First-principles data

Crystal & Case & Method & Mean bond length of Hf (inside a domain) [Å] & Mean bond length of Hf (at the wall) [Å] & Mean bond length of Hf (at the moving wall's transition state) [Å] \\
\hline
(100) 180° DW in polar Pca21-phase HfO2 & wall preserving the tetragonal pattern but offsetting the polar layers by half a cell, Δa/a = 0% and Δb/b = -3% at right angles to the polar axis & r²SCAN+rVV10 & 2.131 & 2.140 & 2.124 \\